Within PET-OMAD-S (machine-learned potential), the (11-20) surface plane of Ge3C in #156 (thickness t = 3.6 Å) is found to have a surface energy γ of 0.51 J/m².
The (001) surface plane of Sc2YN3 in #71 (thickness t = 9.8 Å) was studied in r2SCAN, where its electron affinity (EA) equals 3.22 eV.